FePS in P21/c by r²SCAN → elastic constant (C46) -24.8 GPa